Calculated properties

Within dielectric-dependent r²SCAN hybrid on r²SCAN geometries, Si-site B impurity at the 90-degree Shockley partial dislocation in Si [Fd-3m, #227] (Burgers vector 1/6⟨112⟩, line along ⟨110⟩, glide plane (111), core structure: glide set, with the single-period reconstruction, one defect per 15.4 Å of line) (remark: the same calculation in r2SCAN missed its lab check) is found to have a defect–dislocation binding energy for q = -1, positive for attraction of 0.44 eV.